Computed values

Crystal & Case & Theory & Remark & Result \\
\hline
m-HfO2 & Rh-for-Hf substitution, net spin 3 μB at charge +2 and 2 μB at charge +1 & HSE & the same atoms are lower as another defect; the spin is unsure; the host itself traps this carrier about as well & transition level above valence band (+2/+1) 0.33 eV; transition level below conduction band (+2/+1) 5.39 eV \\
sapphire (Al2O3) & Mg-for-Al substitution neighboring H at an interstitial site, charge 0, atom: O with 1 H at 1.00 Å, 3 Al at 1.90 to 2.16 Å and 1 Mg at 2.22 Å, 1.0 Å from the defect & r²SCAN & - & Bader charge of O (ground state) -1.55 e; change in the Bader charge of O (from the perfect crystal) 0.12 e \\
otherwise uncovered (110) surface of GaAs & reaction Ga(CH3)2* → GaCH3* + CH3* (decomposition of an adsorbed fragment; the group's CH3 moves to a surface Ga atom that is bonded to its site, and its Ga atom bonds to a surface As atom that is two bonds from its site) at two bonded surface atoms (Ga-CH3 and As-Ga(CH3)2), 1.35 nm² cell & rev-vdW-DF2//r2SCAN+rVV10 & not checked against measurements & reaction energy 0.23 eV \\
bare amorphous InGaZnO4 & surface O atom (bonded to Ga, In and Zn; 2.5 Å below the adsorbate-free surface's top heavy atom) beside reacted ZnMe2 (split into CH3Zn (on O) and CH3 (on In)), coverage 0.86 per nm² & PBEsol ΔSCF on r2SCAN+rVV10 geometries & its lab check passed, but had no case like this; one small patch, and a learned potential made the glass; other products may be lower & core-level O 1s binding energy (from the vacuum level of the adsorbate-free surface, calibrated to one measured line) 536.09 eV; core-level O 1s binding-energy shift (relative to the substrate's own line) 0.01 eV \\